First-principles data

At the DFT-PBEsol level, CsRb₂TaSe₄ in I4̄2m, no. 121 shows a heat of formation of -1.08 eV/atom.

According to DFT-PBEsol, Pd₂SiGe₂ in Cm, no. 8 has a heat of formation of -0.25 eV/atom.

According to HSE06+D3(BJ), NbWS₄ in P2/m, no. 10 has an average DOS within approximately ±0.4 eV of the Fermi level of 0.352 states/eV per atom and a frequency of the highest optical mode at Γ in the computed cell of 443.8 1/cm.

At the DFT-r2SCAN level, Co2C in Pnnm (-0.75% biaxial strain in the (001) plane) (remark: without LO-TO splitting) shows a highest-frequency Γ mode without LO–TO splitting of 698 1/cm.